With perturbation theory (r2SCAN), we obtain for PbBi2Se4 (R-3m, #166) a clamped-ion permittivity ε_∞ used for AMSET transport calculations of 16.0.
With perturbation theory (r2SCAN), we obtain for chalcopyrite-type ZnGeP2 a clamped-ion permittivity ε_∞ used for AMSET transport calculations of 10.6.
Calculations on BaHgO2 (R-3m, #166) (temperature: 300, bands: hse06, carriers: electrons, doping: 19) with perturbation theory (r2SCAN) yield a clamped-ion permittivity ε_∞ used for AMSET transport calculations of 3.5.
With perturbation theory (r2SCAN), we obtain for MgBe2Se3 (Cc) a clamped-ion permittivity ε_∞ used for AMSET transport calculations of 5.2.
Calculations on KCuS (Pnma, #62) with perturbation theory (r2SCAN) yield a clamped-ion permittivity ε_∞ used for AMSET transport calculations of 3.7.
With perturbation theory (r2SCAN), we obtain for MgGa2Te4 (I-4, #82) a clamped-ion permittivity ε_∞ used for AMSET transport calculations of 7.7.
Calculations on YVO4 (I41/amd) with perturbation theory (r2SCAN) yield a clamped-ion permittivity ε_∞ used for AMSET transport calculations of 4.0.
Calculations on LaBiSe3 (Cmcm, #63) with perturbation theory (r2SCAN) yield a clamped-ion permittivity ε_∞ used for AMSET transport calculations of 11.5.
With perturbation theory (r2SCAN), we obtain for TaI2Br2 (Immm, #71) a clamped-ion permittivity ε_∞ used for AMSET transport calculations of 5.6.
Calculations on TiSnO4 (Cmmm, #65) with perturbation theory (r2SCAN+U) yield a clamped-ion permittivity ε_∞ used for AMSET transport calculations of 5.1.
With perturbation theory (r2SCAN), we obtain for cubic CdIn2S4 a clamped-ion permittivity ε_∞ used for AMSET transport calculations of 6.3.
With perturbation theory (r2SCAN), we obtain for Tl2BiSbTe4 (P2/m, #10) a clamped-ion permittivity ε_∞ used for AMSET transport calculations of 26.2.
With perturbation theory (r2SCAN), we obtain for HfSnS3 (Pnma, #62) a clamped-ion permittivity ε_∞ used for AMSET transport calculations of 7.9.
Calculations on NbI2Br2 (Immm) with perturbation theory (r2SCAN) yield a clamped-ion permittivity ε_∞ used for AMSET transport calculations of 6.3.
Calculations on RhTaO4 (I41md) with perturbation theory (r2SCAN) yield a clamped-ion permittivity ε_∞ used for AMSET transport calculations of 7.6.
Calculations on Zn2SnGeAs4 (I-4) with perturbation theory (r2SCAN) yield a clamped-ion permittivity ε_∞ used for AMSET transport calculations of 13.8.